tetragonal ScZrTiAl in P4/nmm, no. 129, (100) face, 4.2 Å slab by HSE -> calculated bandgap 0.0 eV
AgNi2GaF8 in Cmmm, (010) surface, 10.1 Å film by GGA-PBEsol -> calculated bandgap 0.3 eV
trigonal ordered Ba₀.₅Ca₀.₅AgZn in P3̄m1, no. 164, (112̄0) face, 4.7 Å slab by HSE -> calculated bandgap 0.0 eV
orthorhombic WRu₆Al₅ in Cmmm, no. 65, (010) face, 6.3 Å slab by MGGAC -> calculated bandgap 0.0 eV
tetragonal Al₂S₃ in I4₁md, no. 109 by evGW0@r2SCAN -> calculated bandgap 5.2 eV [measured: Al2S3 (wurtzite): band gap = 4.1 eV (298 K)]
tetragonal LiBiF₄ in I4₁/a, no. 88, (001) face, 5.6 Å slab by HSE -> calculated bandgap 5.9 eV
tetragonal CrPd₄Au₄ in I4/mmm, no. 139 by HSE (remark: not the ground state) -> calculated bandgap 0.0 eV
Hf2S3Se in P21/m by HISS -> calculated bandgap 1.9 eV